Calculated properties

## SiO2 (No. 227)
DFT-PBEsol results
lattice parameter a: 7.420 Å
calculated density: 1.954 g/cm³
average nearest-neighbor distance: 1.607 Å
lab value: a = 7.16 Å (α-cristobalite (cubic), high-temperature cubic form), density = 2.2 g/cm³ (β-cristobalite, high-temperature form)

## Cd2AsBr (P3m1)
optB88-vdW results
compression modulus: 27 GPa

## V3WSeTe7 (No. 6)
r2SCAN+rVV10 results
minimum distance from Te to its nearest neighbors: 2.626 Å
largest Te–ligand distance in the first coordination shell: 2.831 Å

## W3MoSe4Te4 (Pmm2), -2% uniaxial strain along [001]
rev-vdW-DF2 results
CBM effective mass: 0.57 m_0